First-principles data

| Crystal | Case | Method | Remark | Result |
|---|---|---|---|---|
| cleavage of the Ge–O bond by HF in water for the GeF3-OSiH3 cluster model of oxidized SiGe | 3 additional explicit H₂O, etchant at 1 mol L⁻¹, associative reaction path | r2SCAN-D4/SMD//B3LYP-D4 | this method missed its lab check | free energy of TS5 (Ge-O bond breaking) at 25 °C with respect to the separated reactants -17.0 kJ/mol; ΔG_PC relative to isolated reactants (T = 25 °C) -57.1 kJ/mol |
| amorphous HfO2 with 6.7 OH/nm² | reaction Ru(dmbd)(CO)3 → Ru(dmbd)(CO)2* + CO (Ru(dmbd)(CO)3 = tricarbonyl(2,3-dimethylbutadiene)ruthenium), 1.19 nm² periodic slab, gas held at 10 Pa | transition-state theory on HSE06-D3(BJ)//r2SCAN+rVV10 | r2SCAN+rVV10 missed its lab check on sticking probabilities; one patch of a glass that a learned potential made; other bonds change too; the saddle may be that of another motion | log₁₀ of the net reaction rate per surface site (s⁻¹) at 150 °C, side reactions ignored -10.1; log₁₀ of the net reaction rate per surface site (s⁻¹) at 250 °C, side reactions ignored -8.1; log₁₀ of the net reaction rate per surface site (s⁻¹) at 350 °C, side reactions ignored -7.0; log₁₀ of the net reaction rate per surface site (s⁻¹) at 450 °C, side reactions ignored -6.2 |
| substitutional N at the O site in amorphous InGaZnO4 quenched at 270 K/ps | O site, pre-defect bonds 1.83/1.99 Å to Ga and 2.21/2.45 Å to In, E_F = E_C, vs. ½N2 and ½O2 | HSE06 (relaxed in HSE06) | a learned potential made the glass; not checked against measurements, and a related check on crystals missed; one site in one model; may include the glass's own relaxation | charged-state formation energy (q = +1) 5.84 eV; charged-state formation energy (q = 0) 4.82 eV; charged-state formation energy (q = -1) 3.64 eV |
| gas-phase activation of HI by Ir(acac)(CO)2 to give the oxidative-addition product IrH(acac)I(CO)2 | acac: acetylacetonate | PW6B95-D3(BJ)//ωB97X-D3(BJ) | the same calculation in ωB97M-V missed its lab check on activation energies | activation enthalpy at 298 K relative to the separated reactants on the singlet surface 25.2 kJ/mol |
| methylated a-SiO2 (SiOCH model) with 2.8 Si-CH3 and 1.4 OH per nm² | reaction Ru(cymene)(chd) → Ru(cymene)* + chd (Ru(cymene)(chd) = (1,3-cyclohexadiene)(p-cymene)ruthenium), in-plane cell area 1.45 nm² | HSE06-D3(BJ)//r2SCAN+rVV10 | r2SCAN+rVV10 missed its lab check on barriers; a higher saddle may lie on the way; a lower path may exist; one patch of a glass that a learned potential made; the slab may have a lower form | activation energy from the adsorbed state 3.76 eV; apparent barrier (transition state vs. separated reactants) 2.74 eV |
| amorphous In-Ga-Zn oxide (In:Ga:Zn = 5:1:6) | In atom (bonded to 5 O; 3.90 Å from the defect) at an O vacancy (charge +2; the missing O was bonded to 1 In, 1 Ga and 1 Zn; nearest metals Zn at 2.4 Å, Ga at 2.7 Å, In at 2.8 Å, Zn at 3.2 Å and Zn at 3.3 Å) | LAK on r2SCAN geometries | such values missed their lab check, which had only other elements; a learned potential made the glass | indium-115 quadrupolar coupling C_Q -255 MHz |
| anatase-based superlattice with TiO2 and HfO2 layers parallel to the (001) plane | 3 and 1 cation planes in turn, stress-free, space group P-421m, the ideal anatase cell's axes a ≤ b, single domain at 0 K and fixed strain | DFT-LDA | the same calculation in r2SCAN+rVV10 missed its lab check; functionals disagree on whether it's polar | k value normal to the layers between fields of ±1 MV/cm 19.6; polarization change ΔP_⊥ under 1 MV/cm applied normal to the layers 1.65 μC cm⁻²; out-of-plane ESD at 1 MV/cm 0.82 J/cm³ |
| aqueous half-reaction [CrO2(OH)2] + 2 H2O + 3 H⁺ + 3 e⁻ ⇌ [Cr(OH)3(H2O)3] | - | ωB97M-V/SMD//B3LYP-D4 with 12 explicit outer waters | the method's mean absolute error on like measurements is 0.19 V; a species often fell apart among outer waters | E°_red (vs. SHE) 1.59 V |
| a Si vacancy near the interface of SiO2 on Si0.75Ge0.25(001) strained to Si | 3.3 Å into the Si0.75Ge0.25 from interface 2, at a site bonded to 1 Ge + 3 Si | TASK | one site in one model; one charge is only metastable; a nearby site is lower; a lower state of another sort isn't counted; not converged with the cell's size; the same calculation in HSE06 missed its lab check | Fermi level position above the Si0.75Ge0.25 VBM where the stable charge state changes between +1 and 0 -0.39 eV |
| defect complex of an oxygen vacancy and an added fluorine atom near the a-Al2O3/a-InGaZn4O7 heterointerface | within non-crystalline InGaZn4O7, 0.2 Å from interface no. 2 | HSE | one site in one model; includes a wider rearrangement of the stack; not checked against measurements | E_B, positive when bound, relative to interstitial F 7.0 Å deep in amorphous InGaZn4O7, E_F = E_CBM of amorphous InGaZn4O7 1.74 eV |
| amorphous In-Ga oxide (In:Ga = 1:1) | Ga atom (bonded to 4 O; 2.70 Å from the defect) at an O vacancy (charge +2; the missing O was bonded to 1 In and 2 Ga; nearest metals In at 2.1 Å, Ga at 2.2 Å, Ga at 2.3 Å, Ga at 2.7 Å and Ga at 3.2 Å) | r²SCAN | such values missed their lab check; a learned potential made the glass; includes a lasting rearrangement of the glass | ⁷¹Ga quadrupolar coupling constant C_Q 20.1 MHz; quadrupolar asymmetry 0.54 |
| wurtzite AlN with 4.17% Si on the cation sublattice and 4.17% C on the anion sublattice | fully relaxed, single Al46Si2C2N46 SQS | r²SCAN | the same calculation in r2SCAN+rVV10 missed its lab check | piezoelectric coupling coefficient k_t^2 6.3 % |
| H on the O site at the 180° domain boundary on the (21-30) plane in wurtzite ZnO | IDB* wall with one kink per 2.5 unit cells, moving by kink propagation, q = +1, wall area per defect 89 Å² | r2SCAN+rVV10 | not checked against measurements; uncorrected for its images' field, which can attract the wall | defect–domain-wall binding energy (positive = attractive) 0.272 eV; absolute difference in defect energy between the two domains 0.001 eV |
| amorphous Ta2O5 with 4.7 OH/nm² | reaction O-H* + MoO2Cl2 → O-MoO2Cl* + HCl at a full inhibitor layer of acetic acid (bound by AcOH + OH* → C2H3O2* + H2O; 3.9 per nm²), less one molecule per cell,, 1.27 nm² periodic slab, gas held at 10 Pa | transition-state theory on optB88-vdW//r2SCAN+rVV10 | not checked against measurements; from a constrained structure, not a true saddle; one patch of a glass that a learned potential made; other bonds change too; the slab has a lower form; with estimated vibrations | common logarithm of the rate coefficient for the reverse process (per second) at 400 °C 8.6 |
| self-trapped hole center in the peroxide configuration (q = +2) in amorphous In-Ga-Zn oxide (2:3:1 cation ratio) | within a few Å of an O site at E_V, initially d(O–Zn) = 1.90, 1.92 Å and d(O–In) = 2.07 Å, E_F = E_C, vs. defect-free film | HISS | a learned potential made the glass; not checked against measurements, and a related check on crystals missed; one site in one model | charged-state formation energy (q = +2) 4.27 eV |
| a-In-Zn-O (cation ratio In:Zn = 1:5) | O atom (bonded to 4 Zn; 3.46 Å from the defect) at an O vacancy (charge +2; the missing O was bonded to 2 In and 2 Zn; nearest metals In at 1.8 Å, Zn at 2.2 Å, Zn at 2.5 Å, In at 2.9 Å and Zn at 3.2 Å) | HSE06 on r2SCAN geometries | such values missed their lab check; a learned potential made the glass | oxygen-17 quadrupolar coupling C_Q -3.12 MHz |